Calculated properties

The (201) surface of Hf2TiSi2 in P4/mbm was studied in r2SCAN (remark: on (201), next to Hf and Ti), where its energy of H2O's fragments side by side in r2SCAN equals -3.60 eV.

The (10-11) surface of Ca2Fe2Ni15 in R-3m was studied in r2SCAN (remark: on (10−11), O next to Ca and Ni, H to Ni), where its energy of H2O's fragments side by side in r2SCAN equals -1.99 eV.

Within r2SCAN, the (103) face of V₃Mn₂Ru in P4/mmm, #123 (remark: on (103), next to Mn and V) is found to have an energy of H2O's fragments side by side in r2SCAN of -2.48 eV.

Within r2SCAN, the (021) face of Fe₆Ge₅ in C2/m, #12 (remark: on (021), next to Fe and Ge) is found to have an energy of H2O's fragments side by side in r2SCAN of -0.38 eV.

Within r2SCAN, the (110) surface of BaZn12 in I4/mmm (remark: on the BaZn2 side of (110), O next to Ba, H to Ba and Zn) is found to have an energy of H2O's fragments side by side in r2SCAN of -1.07 eV.